dissociative electron attachment to gas-phase RuCl2Br yielding RuCl2⁻ + Br was studied in PBE0-D3(BJ)//ωB97X-D3(BJ) (remark: not checked against measurements), where its thermochemical threshold Eth(0 K) equals -0.48 eV.
Within r²SCAN, LuNiC2 (space group Amm2) (remark: not checked against measurements; the lattice has imaginary phonons at 295 K in one or more functionals) is found to have a C p-state weight in the summed PDOS at EF of 28 %.